Calculated properties

## Na6PBi in P-6m2, hexagonal, +2.25% equibiaxial strain in (0001)
DFT-PBEsol results
lowest optical-branch frequency at the BZ center (negative for an imaginary mode): 49.85 1/cm

## SnI2, sheet
MACE-MPA-0 (machine-learned potential) results
lowest optical-branch frequency at the BZ center (negative for an imaginary mode): 45.32 1/cm

## wurtzite ZnTe
DFT-PBE results
lowest optical-branch frequency at the BZ center (negative for an imaginary mode): 43.14 1/cm

## YScAlN3 in P3m1, trigonal
PET-OMat-S+D3(BJ) (machine-learned potential) results
lowest optical-branch frequency at the BZ center (negative for an imaginary mode): 147.0 1/cm

## In2Al2AsSb3 in Pmm2, +0.8% biaxial strain in the (100) plane
DFT-PBEsol results
lowest optical-branch frequency at the BZ center (negative for an imaginary mode): 37.15 1/cm

## anatase HfO2
DFT-r2SCAN results
lowest optical-branch frequency at the BZ center (negative for an imaginary mode): 115.9 1/cm
direction-averaged optical dielectric constant: 3.872
n_∞ (orientational average): 1.968
birefringence Δn (n_e − n_o): -0.019
experimental value: HfO2 (phase not stated): electronic permittivity 4 (refractive index squared), refractive index 1.95 (infrared)

## TiSi4C5 in R3m, rhombohedral
SevenNet-l3i5+D3(BJ) (machine-learned potential) results
lowest optical-branch frequency at the BZ center (negative for an imaginary mode): 67.96 1/cm

## HfPdAl in F-43m
optB88-vdW results
lowest optical-branch frequency at the BZ center (negative for an imaginary mode): 163.8 1/cm